Calculated properties

Formula; Symmetry; Case; Functional; Remark; Result
monoclinic zirconium dioxide; -; magnesium-on-zirconium substitution next to a chlorine-on-oxygen substitution (Mg_Zr–Cl_O), charge 0, spin 1/2, on the O site with 3 Zr at a mean 2.09 Å, about C1 symmetry; HSE06 hybrid DFT; this charge is never the stable one; "N↑ − N↓ summed over all Cl atoms 0.10 electrons; N↑ − N↓ summed over all Mg atoms 0.00 electrons; N↑ − N↓ summed over all O atoms 0.92 electrons; N↑ − N↓ summed over all Zr atoms -0.02 electrons"
amorphous indium-gallium oxide (1:5 In:Ga); -; Ga atom (bonded to 4 O at 1.82 to 2.00 Å), defect-free, quenched sample 5; r2SCAN meta-GGA; "such values missed their lab check; a learned potential made the glass"; "gallium-71 quadrupolar coupling C_Q 29.3 MHz; quadrupolar asymmetry parameter η_Q 0.76"
cleavage of the W–O bond by aqueous OH⁻ in the WO2(OH)-OWO2OH cluster model of WO3; -; 4 further explicit waters, etchant at 1 mol/L, hydrolysis; LC-ωPBE-D3(BJ)/SMD//B3LYP-D4; "this method missed its lab check; the change with temperature is unreliable; the metal has fewer neighbors than in many solids, so may react far more easily than its film; the metal may hold too few waters; ωB97M-V's barriers on metals are below measured ones; forms with a further bridge, which can be much lower, were left out"; decadic logarithm of the Eyring–Polanyi rate per bond in s⁻¹ at 80 °C with etchant at 1 mol dm⁻³ 6.3
the reaction CH3CNCH3* → CH3CNCH2* + H* on Al/Cu-terminated θ-CuAl2(101); -; -; RPBE//rev-vdW-DF2; not checked against measurements; reaction energy for separately adsorbed reactants and products 0.62 eV
CoCl adsorbed on Si-terminated CoSi2(111) precovered with 10.8 H per nm²; -; 1.12 nm² cell; optB88-vdW//rev-vdW-DF2; the same calculation in rev-vdW-DF2 missed its lab check on clean surfaces; "ΔE_f (vs. Co(s), HCl(g), H2(g)) -1.13 eV; shift in adsorption energy vs. the clean surface (positive if weaker) 0.05 eV"
the gas-phase abstraction Mo(PhEt)2 + OH → Mo(cyclo[C(CH2CH2)CHCHCHCHCH])(PhEt) + H2O; -; PhEt: ethylbenzene; ωB97X-D3(BJ); -; "entropy of reaction at 298 K and 1 bar 19.9 J/(mol K); ZPE contribution to the enthalpy of reaction -5.6 kJ/mol"
the reaction Si3H8* → SiH3SiH2* + SiH3* on Si-terminated Mo3Si(110) precovered with 8.9 Cl per nm²; -; 1.35 nm² cell; RPBE//rev-vdW-DF2; "the layer rearranges into a higher form than its reference, and a lower one may exist; DFT didn't follow the whole path; the reactant is unbound in this method, so this means little"; activation energy from the adsorbed reactant 3.97 eV
outward diffusion of O at the Si-terminated hexagonal MoSi2(10-11) surface; -; 1.4 O atoms/nm², from its most stable site 2.15 to 4.3 Å deep to that up to 2.15 Å deep; rev-vdW-DF2; "not checked against measurements; not the effective barrier, as the route passes a lower minimum that would trap the atom"; transition-state energy relative to the initial state, excluding zero-point energy 0.41 eV
t-PbZr0.5Ti0.5O3(001) (space group P4mm) between Ni-terminated NiAl(001) electrodes in short circuit; -; 17 cation planes thick, ending in (Zr,Ti)O2, ordered alloy, CsCl-type NiAl strained to fit the film, abrupt single-domain model; r2SCAN+rVV10; "not checked against measurements; carriers spilled into the film in r2SCAN+rVV10, so barriers and fields reflect a pinned band edge, not the interface"; through-thickness electric field in the film (positive along P, negative against it) -4.2 MV/cm
Al-P bond breaking by HF(aq) in AlP modeled as an Al(OH)2(H2O)-PH2 cluster; -; 3 further explicit waters, etchant at 1 mol/L, a path on which the metal first binds the new group; DLPNO-CCSD(T)/CBS//B3LYP-D4 plus ωB97M-V/SMD solvation; "this method missed its lab check; the metal has fewer neighbors than in many solids, so may react far more easily than its film; the metal may hold too few waters; ωB97M-V's barriers on metals are below measured ones"; "Δ‡G at 25 °C (greatest increase from the reactants or any preceding local minimum) 47.9 kJ/mol; decadic logarithm of the Eyring–Polanyi rate per bond in s⁻¹ at 25 °C with etchant at 1 mol dm⁻³ 4.4"
bare m-HfO2(001) surface; -; C atom (bonded to 2 O, and to O and Hf of the surface) of intact adsorbed CO2, coverage 0.95 per nm²; r2SCAN ΔSCF on r2SCAN+rVV10 geometries; "its lab check passed, but had no case like this; the surface is metastable, as it has a lower form; less sure, as electrons probably drifted into a level that the hole pulls down"; C 1s binding energy (referenced to the vacuum level of the adsorbate-free surface, calibrated to one measured line) 295.85 eV
AlN(10-10) with 1 ML NH2 atop surface Al and 1 ML H atop surface N (one per site); -; "band of the rock of CH3 bonded to C (mixed with the rock of CH3 bonded to N; the higher in wavenumber of 2 such; 2 modes per cell) at the reacting site after the step N-H* + Hf(NEtMe)4 → N-Hf(NEtMe)3* + HNEtMe, 0.9 nm² cell"; rev-vdW-DF2; the product may have lower forms; intensity-weighted harmonic frequency ΣI_iω_i/ΣI_i 1060 cm⁻¹
niobium diboride (NbB2); P6/mmm; Fe_i diffusion; r2SCAN meta-GGA; "not checked against measurements; the ideal crystal is unstable in this method"; "in-plane migration barrier, (001) plane 2.03 eV; E_m (3D) 2.63 eV; dissolution energy of Fe at the rate-limiting saddle point (reference: bulk iron) 7.41 eV; true interstitial energy above the ground-state configuration on a host lattice site 1.76 eV; interstitial migration energy E_m along a path that never takes a substitutional site 0.27 eV"
amorphous 2:3:1 indium-gallium-zinc oxide; -; "H atom (neighbours Ga at 1.61 Å (which has 3 O), In at 2.08 Å (5 O); nearest O at 2.65 and 2.67 Å) at an O vacancy with one H 3.3 Å away (charge 0; as H on metal; the missing O was bonded to 2 In, 1 Ga and 1 Zn; the metals nearest to the vacant site are In at 1.9 Å, In at 2.0 Å, In at 2.6 Å, In at 2.8 Å and Ga at 3.4 Å)"; r2SCAN meta-GGA; "not checked against measurements; a learned potential made the glass; this form is never the stable one in HSE06"; "¹H a_iso 11.1 MHz; ¹H hyperfine coupling tensor principal component (smallest in magnitude) 9.7 MHz; intermediate-magnitude principal value of the ¹H hyperfine tensor 10.3 MHz; principal value of A(¹H) with the largest magnitude 13.2 MHz"
reaction Ru(EtCp)2* → Ru(EtCp)* + (EtCp)* on Ru(0001) precovered with 3.8 CO per nm²; -; 1.59 nm² cell; optB88-vdW//rev-vdW-DF2; "the same calculation in rev-vdW-DF2 missed its lab check on clean surfaces' barriers; the saddle is mainly another motion than the bond's breaking"; activation energy from the adsorbed reactant 1.27 eV
amorphous gallium-zinc oxide (1:1 Ga:Zn); -; "Ga atom (bonded to 4 O; 3.72 Å from the defect) at an O vacancy holding two H (charge 0; as two H on metals; the missing O was bonded to 2 Ga and 1 Zn; nearest metals Ga at 1.8 Å, Zn at 2.0 Å, Zn at 3.0 Å, Zn at 3.1 Å and Ga at 3.2 Å)"; HSE06 on r2SCAN geometries; "such values missed their lab check; a learned potential made the glass; includes a lasting rearrangement of the glass"; gallium-71 quadrupolar coupling C_Q -16.7 MHz